{"formula": "SnGeO4 (201)", "sg": "P-421m", "xc": "r2SCAN meta-GGA", "surface energy [J/m²]": 1.2}
{"formula": "lutetium tin carbide (Lu3SnC)", "sg": "Pm-3m", "case": "(100)-oriented surface", "xc": "r2SCAN+rVV10", "surface energy [J/m²]": 1.4}
{"formula": "rubidium tin arsenide (RbSn3As3)", "sg": "Pnma", "case": "(102)-oriented surface", "xc": "r2SCAN+rVV10", "surface energy [J/m²]": 0.5}
{"formula": "Zn5Li2Si5O16 (01-2)", "sg": "P1", "xc": "r2SCAN+U", "remark": "may be polar", "surface energy [J/m²]": 1.1}
{"formula": "Sb5Se (130)", "sg": "Imm2", "xc": "r2SCAN+rVV10", "surface energy [J/m²]": 0.4}
{"formula": "TlAlSe2", "sg": "I4/mcm", "case": "(110) surface", "xc": "r2SCAN meta-GGA", "surface energy [J/m²]": 0.1}
{"formula": "Sc3OsC4", "sg": "Immm", "case": "(001) surface", "xc": "r2SCAN+rVV10", "surface energy [J/m²]": 2.2}
{"formula": "calcium magnesium zinc sulfide (CaMg8Zn15S24)", "sg": "P1", "case": "(010)-oriented surface", "xc": "r2SCAN meta-GGA", "surface energy [J/m²]": 0.5}
{"formula": "Ga2Si2O7", "sg": "C2/c", "case": "(10-1) surface", "xc": "r2SCAN meta-GGA", "surface energy [J/m²]": 0.9}
{"formula": "bismuth magnesium oxide (BiMg2O4)", "sg": "C2/m", "case": "(11-1)-oriented surface", "xc": "r2SCAN meta-GGA", "surface energy [J/m²]": 0.4}
{"formula": "silver zinc gallium sulfide (AgZn3GaS5)", "sg": "C2221", "case": "(150)-oriented surface", "xc": "r2SCAN meta-GGA", "surface energy [J/m²]": 0.5}
{"formula": "mercury zinc selenide (HgZn3Se4)", "sg": "Pmn21", "case": "(010)-oriented surface", "xc": "r2SCAN meta-GGA", "surface energy [J/m²]": 0.3}
{"formula": "zirconium silicide (Zr5Si4)", "sg": "P41212", "case": "(103)-oriented surface", "xc": "r2SCAN meta-GGA", "surface energy [J/m²]": 2.1}
{"formula": "silver cadmium aluminum sulfide (AgCd2AlS4)", "sg": "I-42m", "case": "(101)-oriented surface", "xc": "r2SCAN+rVV10", "surface energy [J/m²]": 0.6}
{"formula": "La2IrCu3 intermetallic", "sg": "R-3m", "case": "(20-25)-oriented surface", "xc": "r2SCAN meta-GGA", "remark": "perhaps lowered by a distortion", "surface energy [J/m²]": 0.9}
{"formula": "aluminum titanium oxide (Al2Ti7O15)", "sg": "C2/m", "case": "(100)-oriented surface", "xc": "r2SCAN meta-GGA", "surface energy [J/m²]": 1.1}
{"formula": "NdPt3", "sg": "Pm-3m", "case": "(211) surface", "xc": "DFT-LDA", "surface energy [J/m²]": 1.9}
{"formula": "Ti6CN2", "sg": "P42/mnm", "case": "(111) surface", "xc": "r2SCAN meta-GGA", "surface energy [J/m²]": 2.8}
{"formula": "CsAu2Bi2 intermetallic", "sg": "I4/mmm", "case": "(105)-oriented surface", "xc": "r2SCAN+rVV10", "remark": "perhaps lowered by a distortion", "surface energy [J/m²]": 0.4}
{"formula": "Sc6Pt5", "sg": "Immm", "case": "(100) surface", "xc": "r2SCAN+rVV10", "surface energy [J/m²]": 1.5}
{"formula": "Y2MgNi2 intermetallic", "sg": "P4/mbm", "case": "(301)-oriented surface, no spin", "xc": "r2SCAN meta-GGA", "surface energy [J/m²]": 1.2}
{"formula": "CsK2", "sg": "Fd-3m", "case": "(311) surface", "xc": "RPBE", "surface energy [J/m²]": 0.1}
{"formula": "Ta2Ni3", "sg": "I4/mmm", "case": "(105) surface", "xc": "r2SCAN meta-GGA", "surface energy [J/m²]": 2.6}
{"formula": "Nb3Sb2Te5 (100)", "sg": "I-43m", "xc": "r2SCAN+rVV10", "surface energy [J/m²]": 1.3}